formula & symmetry & system & functional & remark & activation energy of diffusion at a fixed vacancy concentration [eV] \\
\hline
nickel monoaluminide & Pm-3m, No. 221 & In diffusion by exchange with a vacancy, on Al's site, paired with a vacancy of Al & PBEsol on r2SCAN geometries & the same calculation in r2SCAN missed its lab check; an upper bound & 1.80 \\
Ti2N & P42/mnm & Ge migration by the vacancy mechanism, on Ti's site, paired with a vacancy of Ti & optB86b-vdW on r2SCAN geometries & the same calculation in r2SCAN missed its lab check & 1.41 \\
ZrN & Fm-3m & Sn migration by the vacancy mechanism, on N's site, paired with a vacancy of N & optB86b-vdW on r2SCAN geometries & the same calculation in r2SCAN missed its lab check & 2.96 \\
Ti5Si3 & P63/mcm & Al migration by the vacancy mechanism, on Ti's site, paired with a vacancy of Ti & RPBE on r2SCAN geometries & the same calculation in r2SCAN missed its lab check & 2.29 \\
scandium trialuminide & Pm-3m, No. 221 & Li diffusion by exchange with a vacancy, on Al's site, paired with a vacancy of Al & DFT-r2SCAN & this method missed its lab check & 1.18 \\
hafnium nitride & Fm-3m, No. 225 & Mo diffusion by exchange with a vacancy, on Hf's site, paired with a vacancy of Hf & RPBE on r2SCAN geometries & the same calculation in r2SCAN missed its lab check & 3.73 \\
tantalum disilicide & P6222, No. 180 & Ru diffusion by exchange with a vacancy, on Ta's site, paired with a vacancy of Ta & PBEsol on r2SCAN geometries & the same calculation in r2SCAN missed its lab check; an upper bound & 5.54 \\
ditungsten carbide & P-31m, No. 162 & Cu diffusion by exchange with a vacancy, on W's site, paired with a vacancy of W & PBEsol on r2SCAN geometries & the same calculation in r2SCAN missed its lab check & 2.66 \\